Simulation summary

r²SCAN predicts that monoclinic AlCuSeTe (space group Cc, no. 9) has a high-frequency dielectric constant ε_∞ (r2SCAN) of 7.88.
Boltzmann equation in r2SCAN+rVV10 predicts that trigonal MnPt2Se6 (space group P-31m, no. 162) (temperature: 300) (remark: relaxed again to a c axis 9% shorter than its try's) has a mean relative phonon linewidth at room temperature (BTE, r2SCAN) of 0.48 % and a fractional contribution of intermode tunnelling to κ_ph at room temperature from the phonon Boltzmann equation in r2SCAN of 0.87 %.
r2SCAN+DMFT at 600 K with a fixed double counting, paramagnetic, with an assumed rate for phonons gives orthorhombic Mn3Ni5 (space group Cmmm, no. 65) an electrical resistivity at 600 K from dynamical mean-field theory of 111 μΩ-cm and a DMFT Seebeck coefficient at 600 K of 20.2 μV/K.
r²SCAN predicts that the (20-21) surface of niggliite (PtSn) has a surface energy γ of 1.18 J m-2.
r2SCAN, for the best-conducting or the mean polarisation predicts that tetragonal CoO6OsSr2 (space group I4/m, no. 87) has a lowest plasmon energy (best-conducting or mean polarization) of 1.16 eV.
HSE06 gives trigonal Cd2MnTe3 (space group P3m1, no. 156) a Λ_50 at room temperature (phonon BTE, HSE06) of 197.0 nm and a four-phonon scattering fraction for heat-carrying phonons at room temperature (BTE, HSE06) of 23.6 %.
r²SCAN gives tetragonal SiW (space group P4/nmm, no. 129) a shear modulus of 181 GPa and a Young's modulus (Y) of 440 GPa.
AMSET without the carriers' screening of phonons (r2SCAN's bands fitted to HSE06's, with spin-orbit coupling) predicts that kesterite Ag2GeS4Zn has a μ_p at 600 K from AMSET of 5 cm²/Vs, a peak thermoelectric power factor (PF) for holes calculated with AMSET at 600 K of 11.6 μW/(cm K²), an AMSET-predicted Seebeck coefficient α at n_h = 10¹⁹ cm⁻³ and T = 600 K of 528 μV/K, a figure of merit zT at 600 K and optimal hole doping, using an assumed value of κ_l of 0.50, an AMSET-calculated p-type mobility at 600 K along the axis with the second-highest mobility of 5 cm²/Vs and a hole POP scattering rate at 600 K (undoped crystal) of 223.6 per ps.